DFT results

Within PBEsol, the band of the bend of OH bonded to Si (mixed with the Si-O stretch of OH bonded to Si; the 3rd highest in wavenumber of 3 such; one mode per cell) at the reacting site after the step O-H* + SiMe2(NMe2)2 → O-SiMe(NMe2)2* + CH4 on alpha-cristobalite SiO₂ (101) surface carrying 4.9 × 10¹⁴ single silanols/cm² (cell area 1.6 nm²) (remark: not checked against measurements; the product may have lower forms; rough, from few k-points) is found to have an infrared intensity (per cell, summed over both in-plane directions) of 250 km/mol.

Within r2SCAN+rVV10, the band of the C-N stretch of N bonded to C and Mo (mixed with the Mo-N stretch of N bonded to C and Mo; the higher in wavenumber of 2 such; one mode per cell) at the reacting site after the step N-H* + Mo(NtBu)2(NMe2)2 → N-Mo(NtBu)2(NMe2)* + HNMe2 on β-Si₃N₄(0001) covered with NH₂ (6.0 nm⁻²) and NH (6.0 nm⁻²) (cell area 1.5 nm²) (remark: not checked against measurements; the product may have lower forms) is found to have an infrared intensity (per cell, field normal to the surface) of 54 km/mol.

The band of the bend of SiH bonded to three Si (4 modes per cell) at the reacting site after the step SiHCl3(g) → SiHCl2* + Cl* (at two bonded surface atoms (bare Ge and bare Ge)) on otherwise H-covered Si(110) (1.3 nm² cell) was studied in PBEsol (remark: not checked against measurements; the product may have lower forms), where its infrared intensity (per cell, field normal to the surface) equals 0.7 km/mol.

The band of the Mo-Cl stretch of Cl bonded to Mo and Ru (one mode per cell) at the reacting site before the step MoCl3* → MoCl2* + Cl* (earlier: MoCl5 dissociates at its bond to Cl, then the fragment gives Cl to the face) on pristine Ru(0001) (cell area 1.0 nm²) was studied in rev-vdW-DF2 (remark: not checked against measurements; other bonds also changed, which the equation doesn't show), where its infrared intensity (per cell, field normal to the surface) equals 1.9 km/mol.

The band of the O-H stretch of OH bonded to Ga (one mode per cell) at the reacting site before the step O-SiH2(NEt2)* + H2O → O-SiH2(OH)* + HNEt2 (earlier: SiH2(NEt2)2 binds at O-H and loses NEt2 as HNEt2) on amorphous InGaZnO₄ with a surface OH density of 6.9 nm⁻² (cell area 1.2 nm²) was studied in PBEsol (remark: not checked against measurements; one small patch, and a learned potential made the glass), where its infrared intensity (per cell, field normal to the surface) equals 2.8 km/mol.

The band of the bend of OH bonded to two Al (the higher in wavenumber of 2 such; 5 modes per cell) at the reacting site before the step O-H* + Ru(EtCp)2 → O-Ru(EtCp)* + EtCpH on hydroxylated α-Al₂O₃(0001) (15.3 bridging OH/nm²) (cell area 1.4 nm²) was studied in PBEsol (remark: not checked against measurements), where its infrared intensity (per cell, field normal to the surface) equals 51 km/mol.

Within rev-vdW-DF2, the band of the C-C stretch of C bonded to three C and Ru (mixed with the antisymmetric deformation of CH3 bonded to C; one mode per cell) at the reacting site after the step Ru(dmbd)(CO)3 → Ru(dmbd)(CO)2* + CO* (dmbd = 2,3-dimethylbutadiene) on pristine Mo(110) (cell area 1.1 nm²) (remark: not checked against measurements; the product may have lower forms) is found to have an infrared intensity (per cell, field normal to the surface) of 4.8 km/mol.

Within r2SCAN+rVV10, the band of the O-H stretch of OH bonded to two Hf (3 modes per cell) at the reacting site before the step O-H* + MoO2Cl2 → O-MoO2Cl* + HCl on hydroxylated (001)-oriented monoclinic HfO₂ surface with 7.6 × 10¹⁴ bridging OH/cm² (cell area 1.1 nm²) (remark: not checked against measurements) is found to have an infrared intensity (per cell, field normal to the surface) of 32 km/mol.